DFT results

According to r2SCAN+SOC, a neutral magnesium-site vacancy (V_{Mg}) in MgYSn2 [P4/mmm] (32-site supercell) has a density of electronic states g(E) within roughly 0.4 eV on either side of the Fermi level of 0.452 states/eV per atom. At the r2SCAN meta-GGA level, CuIn2 [I41/acd] shows a density of electronic states g(E) within roughly 0.4 eV on either side of the Fermi level of 0.283 states/eV per atom. At the GGA-PBEsol level, Pb substituting for Al (3-fold site) in NiAl3 [Pnma] (1 in 24) shows a density of electronic states g(E) within roughly 0.4 eV on either side of the Fermi level of 0.295 states/eV per atom. At the DFT-LDA level, ordered Hf0.25Ti0.75Ge0.5Si1.5 [C2] shows a density of electronic states g(E) within roughly 0.4 eV on either side of the Fermi level of 0.358 states/eV per atom. According to vdW-DF, La6GeTe5 [C2/m] has a density of electronic states g(E) within roughly 0.4 eV on either side of the Fermi level of 0.609 states/eV per atom. At the rVV10 level, L12 TiIr3 [Pm-3m] shows a density of electronic states g(E) within roughly 0.4 eV on either side of the Fermi level of 0.734 states/eV per atom. At the HISS level, In substituting for Au in Sr2Au2Bi [P4/mbm] (1 in 12) shows a density of electronic states g(E) within roughly 0.4 eV on either side of the Fermi level of 0.414 states/eV per atom. According to GGA-PBEsol, a neutral copper-site vacancy (V_{Cu}) (next to 8 Al, 5 Cu and 1 Mn) in MnCu3Al4 [P4/mmm] (32-site supercell) has a density of electronic states g(E) within roughly 0.4 eV on either side of the Fermi level of 0.436 states/eV per atom, a spin polarization near the Fermi level of -35.74 %, a net spin magnetic moment per cell of 5.284 Bohr magnetons and a largest single-site spin moment (m_max) of 1.441 Bohr magnetons.